PBEsol ΔSCF on r²SCAN geometries predicts that a F interstitial defect complexed with a H interstitial defect in monoclinic ZrO2 (charge 0, atom: Zr with 7 O at 2.06 to 2.37 Å and 1 F at 2.35 Å, 2.4 Å from the defect) (remark: such values missed their lab check, which had only other elements) has a Zr 3d core-level binding energy shift from the defect-free crystal of 0.26 eV.